SrCaSn2O6 in P4/mmm by MACE-MPA-0 (machine-learned potential) => ΔE_f -2.29 eV/atom
orthorhombic niobium tantalum titanium silicide NbTaTi6Si8 in Pmm2, no. 25 by SevenNet-l3i5 (machine-learned potential) => ΔE_f -0.48 eV/atom
trigonal tantalum niobium carbide TaNb2C3 in P-3m1, no. 164 by MACE-MPA-0 (machine-learned potential) => ΔE_f -0.58 eV/atom
Li2AuCuCd4 in R3m by GGA-PBE => ΔE_f -0.20 eV/atom
trigonal Ag9InSbBi in P3m1, no. 156 by PW91 (remark: doubtful: it includes the strain energy of another functional's geometry) => ΔE_f 0.03 eV/atom
trigonal Al8Te2Se3S3 in P3m1, no. 156 by PET-OMat-S+D3(BJ) (machine-learned potential) => ΔE_f -0.61 eV/atom
orthorhombic intermetallic AgAu2Sn in Pmm2, no. 25 by DFT-LDA (remark: doubtful: it includes the strain energy of another functional's geometry) => ΔE_f -0.07 eV/atom
triclinic lithium iron oxide Li4Fe3O6 in P1, no. 1 by PBE+U => ΔE_f -1.86 eV/atom
orthorhombic tin germanide SnGe in F222, no. 22 by GGA-PBE => ΔE_f 0.17 eV/atom
rhombohedral indium gallium aluminum selenide InGa2AlSe6 in R3, no. 146 by r²SCAN (remark: doubtful: it includes the strain energy of another functional's geometry) => ΔE_f -0.62 eV/atom
trigonal Cu2Sb2Se5 in P-3m1, no. 164 by PBE+D3(BJ) => ΔE_f -0.15 eV/atom
Lu3InS4 in Pm-3m by SevenNet-0 (machine-learned potential) => ΔE_f -1.46 eV/atom